Computed values

Ba2Sc2Ag2SeS5 (Cm) by r2SCAN => Sc-site bond length averaged over the 6 nearest neighbours 2.681 Å
Sc3AsS2Se4 (Cm) by r²SCAN+D3(BJ) => Sc-site bond length averaged over the 6 nearest neighbours 2.654 Å